Simulation summary

Formula; Case; Functional; Remark; Result
methylated a-SiO₂ (SiOCH model) with 2.8 Si-CH₃ and 1.4 OH per nm²; "reaction [C4H9O3P]H* + MoO2Cl2 → [C4H9O3P]MoO2Cl* + HCl at a full inhibitor layer of butylphosphonic acid (bound by BuPO3H2 + OH* → PC4H10O3* + H2O; 0.7 per nm²), 1.45 nm² supercell, gas pressure 10 Pa"; transition-state theory on HSE06-D3(BJ)//r2SCAN+rVV10; "not checked against measurements; from a constrained structure, not a true saddle; one patch of a glass that a learned potential made; the constraint may raise the top; the slab may have a lower form; with estimated vibrations"; "E_a(from adsorbed state, 400 °C) in the Arrhenius rate law 0.61 eV; log10 k_fwd (k_fwd in s⁻¹, adsorbed reactant) at 400 °C 8.6; base-10 logarithm of the reactive sticking coefficient, 400 °C -1.6"
bare Ru(0001) slab; "reaction Ru(EtCp)(dmpd) → C14H19Ru* + H* (by C-H scission; Ru(EtCp)(dmpd) = (2,4-dimethylpentadienyl)(ethylcyclopentadienyl)ruthenium) at a full inhibitor layer of butanal (bound by butanal → C4H7O* + ½ H2; 3.8 per nm²), less one molecule per cell,, 1.57 nm² supercell, gas pressure 10 Pa"; transition-state theory on r2SCAN+rVV10; "not checked against measurements; with estimated vibrations"; "E_a(from adsorbed state, 250 °C) in the Arrhenius rate law 0.33 eV; log10 A (s⁻¹), reaction from the adsorbed state, 250 °C 14.0; log10 k_fwd (k_fwd in s⁻¹, adsorbed reactant) at 250 °C 10.8; log10 of the back-reaction rate constant in s⁻¹ at 250 °C 5.6; base-10 logarithm of the reactive sticking coefficient, 250 °C -2.0"
a-Si₃N₄ with an areal density of 4.3 per nm² for NH₂ and 4.3 per nm² for NH; reaction N-H* + Ru(EtCp)(NC4H4) → N-Ru(EtCp)* + pyrrole (Ru(EtCp)(NC4H4) = (ethylcyclopentadienyl)(pyrrolyl)ruthenium), 1.16 nm² supercell, gas pressure 10 Pa; transition-state theory on rev-vdW-DF2//r2SCAN+rVV10; "this method missed its lab check on sticking probabilities; its edge-sharing tetrahedra may be unusually reactive; one patch of a glass that a learned potential made; the slab has a lower form"; "E_a(from adsorbed state, 250 °C) in the Arrhenius rate law 1.07 eV; log10 k_fwd (k_fwd in s⁻¹, adsorbed reactant) at 250 °C 1.9; base-10 logarithm of the reactive sticking coefficient, 250 °C -13.9"
a-Al₂O₃ (7.2 OH/nm²); "reaction [CH3S]* + MoO2Cl2 → Cl* + [CH3S]MoO2Cl at a full inhibitor layer of methanethiol (bound by MeSH + OH* → CH3S* + H2O; 4.5 per nm²), 1.11 nm² supercell, gas pressure 10 Pa"; transition-state theory on r2SCAN+rVV10; "not checked against measurements; an unconfirmed saddle; one patch of a glass that a learned potential made; the slab has a lower form; with estimated vibrations"; "E_a(from adsorbed state, 400 °C) in the Arrhenius rate law 0.87 eV; log10 A (s⁻¹), reaction from the adsorbed state, 400 °C 13.2; log10 k_fwd (k_fwd in s⁻¹, adsorbed reactant) at 400 °C 6.7; log10 of the back-reaction rate constant in s⁻¹ at 400 °C 7.3; base-10 logarithm of the reactive sticking coefficient, 400 °C -3.1"